DFT results

| compound | space group | case | method | Se–Si nearest-neighbour bond length for charge +2 [Å] | off-center distance of the Se dopant, charge state +2 [Å] |
|---|---|---|---|---|---|
| 3C-SiC | F-43m | Se on C's site | DFT-r2SCAN | 2.22 | 0.00 |